Crystal, Symmetry, Case, Theory, Density of states within about 0.4 eV of the Fermi level [states/eV per atom]
orthorhombic K-Au-Sn compound KAu3Sn3, #59, -, r2SCAN+SOC, 0.324
orthorhombic Sc-Rh-Au compound Sc5Rh2Au, #69, "neutral Sc-site vacancy (V(Sc)) (9-fold site), 32-atom host supercell", r²SCAN, 0.825
PtAuAg2, Pmm2, -, r²SCAN, 0.342
trigonal Sc4Ga2CN, #164, "neutral Ga-on-Sc antisite (Ga(Sc)) (next to 3 N), 32-atom host supercell", GGA-PBEsol, 0.488